{"compound": "Ga3PBiSb", "space_group": "Cm", "method": "DFT (PBEsol)", "avg. NN distance at the Bi site (4 neighbors) [angstrom]": 2.707}
{"compound": "MnBiS3", "space_group": "C2/m", "method": "rev-vdW-DF2", "avg. NN distance at the Bi site (4 neighbors) [angstrom]": 2.822}
{"compound": "BiPO5", "space_group": "Cc", "method": "DFT (PBE)", "avg. NN distance at the Bi site (4 neighbors) [angstrom]": 2.363}